Computed values

With DFT-r2SCAN, we obtain for a Zn atom (bonded to 5 O; to 4 O without the defect; 2.71 Å from the defect) at interstitial H (charge +1; as a hydroxyl; nearest metals Zn at 2.6 Å, Ga at 2.7 Å, In at 2.7 Å, Zn at 2.7 Å and Zn at 2.8 Å) in amorphous InGaZnO4 (cooled at 270 K/ps) (remark: not checked against measurements; a learned potential made the glass; without the cell's charged background, about 0.2 eV higher per unit of positive charge; with the core hole its sign may differ) an initial-state Zn 1s binding energy relative to the average for zinc in the defect-free film of -0.41 eV and a Zn 1s binding energy shift in the initial-state approximation, relative to the same atom without the defect of -0.17 eV.